Computed values

| compound | space group | case | functional | remark | result |
|---|---|---|---|---|---|
| Ba₃In₂O₆ | I4/mmm | - | r2SCAN | - | r2SCAN phonon thermal conductivity in the a direction at 300 K from Boltzmann transport theory 2.62 W/(m K); lattice thermal conductivity along the b axis at 300 K (BTE, r2SCAN) 2.62 W/(m K); lattice contribution to the c-axis thermal conductivity at 300 K from Boltzmann transport theory at the r2SCAN level 1.89 W/(m K); Λ50 at 300 K (phonon BTE, r2SCAN) 10.7 nm; direction-averaged phonon thermal conductivity of the isotopically pure crystal at 300 K from the Boltzmann transport equation with r2SCAN 2.38 W/(m K); 4ph scattering rate Γ_4ph normalised by the total rate for heat-carrying modes at 300 K (BTE with r2SCAN force constants) 19.2 % |
| FeNi7 | Fm-3m | - | r2SCAN | - | shear modulus G 105 GPa; modulus of elasticity 271 GPa |
| Ag₂ZnSnTe₄ | I4̄ | - | r2SCAN+rVV10 | - | bulk elastic modulus 47 GPa |
| Pd₂AgGa | P4/mmm | - | r2SCAN | - | r2SCAN square-wire resistivity ρ (w = 8 nm, T = 300 K) 16.8 μΩ cm |
| Sn5Se7 | P21/m | - | r2SCAN | - | average volume per atom 32.9 Å^3/atom |
| Fe3Se8 | R-3 | - | r2SCAN | the magnetic order is undecided | maximum local moment m_max 3.33 μ_B; saturation magnetization 0.15 T; magnitude of the spin polarisation P at the Fermi energy 26 % |
| HfTi₄N₄ | C2/m | - | anisotropic Eliashberg theory in r2SCAN | - | superconducting transition temperature from anisotropic Eliashberg theory with the r2SCAN functional 10.7 K |
| In₂GeTe | I4̄2d | - | r2SCAN+rVV10 | - | density ρ 5.54 g/cm^3; energy relative to competing phases 6 meV/atom; crystal binding energy relative to isolated atoms 3.18 eV/atom |
| ZnAl2Se2S2 | C2 | (10-1) surface | r2SCAN+rVV10 | - | surface energy 0.77 J m-2 |
| pyrochlore Y2Ge2O7 | Fd-3m | temperature: 300, grain: 20, mass of: O, mass: 69.5 | Boltzmann equation in the hybrid HSE06, with O's mass set to 69.5 | - | direction-averaged lattice thermal conductivity κ_lat at 300 K from the HSE06 phonon BTE with one element's atomic mass altered 5.34 W/(m K); lattice thermal conductivity along the most conductive direction at 300 K from the Boltzmann transport equation (HSE06, atomic mass of one element changed) 5.34 W/(m K); HSE06 Boltzmann-transport lattice thermal conductivity κl along the poorest-conducting direction at 300 K after mass substitution on one element 5.34 W/(m K); ratio of maximum to minimum directional lattice thermal conductivity at 300 K from the Boltzmann transport equation with HSE06 and a modified atomic mass for one element 1.00; directionally averaged lattice thermal conductivity of the isotopically pure crystal at 300 K from the Boltzmann transport equation using HSE06, with an altered atomic mass for one element 5.39 W/(m K); HSE06-BTE average phonon linewidth normalized by frequency at 300 K with mass substitution on one element 1.85 % |
| Ag₂HgSnTe₃S | Cm | - | r2SCAN+rVV10 | - | electron effective mass m* 0.11 m0 |
| Ni2GeO4 | Fd-3m | gap: own, wavelength: 413, thickness: 200 | r2SCAN+U with independent particles and r2SCAN+U's gap | - | α at λ = 413 nm 0.02 per μm; maximum theoretical power conversion efficiency (PCE) of a solar absorber layer 200 nm thick 0.4 %; IPA optical dielectric constant 4.30; νd 20.5 |
| Y₂Mo₃Ge₄ (110) surface | P2₁/c | - | r2SCAN | - | WF 2.92 eV |
| KCuScTe3 | Cmcm | - | Boltzmann equation in r2SCAN | without scattering by electrons; metallic, and in good metals electrons carry most of the heat; the lattice part leaves out scattering by electrons, so may be too high | ratio of maximum to minimum directional lattice thermal conductivity at 300 K from the Boltzmann transport equation with the r2SCAN functional 5.59; lattice thermal conductivity along the least conductive direction at 300 K (r2SCAN) 0.319 W/(m K); orientation-averaged phonon thermal conductivity at 300 K from r²SCAN Boltzmann transport calculations 1.02 W/(m K) |
| DyZr₃Ir₂ | Fd3̄m | double counting: fixed, bands: r2scan, kelvin: 600 | r2SCAN+DMFT at 600 K with a fixed double counting | with mostly assumed scattering | electronic thermal conductivity κe in the paramagnetic state at 600 K from DMFT 15.5 W/(m K) |
| Cs2TeS2 | Cmc21 | (110) surface | r2SCAN+rVV10 | - | surface energy 0.29 J m-2 |